First-principles data

* Pd12AgSn3 (space group P4/mmm), Sb substituting for Sn (site 1 of 2), 1 in 6: PET-OMAD-S (machine-learned potential) substitutional energy 0.4 eV
* AuCu3La2As4 (space group C222), Sb_As (site 3 of 3), substituted fraction x = 1/12: HSE substitutional energy 0.2 eV
* CuRhIrSi (space group F-43m), Pd_Cu, substituted fraction x = 1/8: DFT-LDA (remark: doubtful: it includes the strain energy of another functional's geometry) substitutional energy 1.1 eV
* GaTi4GeN2 (space group P-6m2), Pb_Ga, substituted fraction x = 1/4: r2SCAN+rVV10+SOC (remark: doubtful) substitutional energy 1.2 eV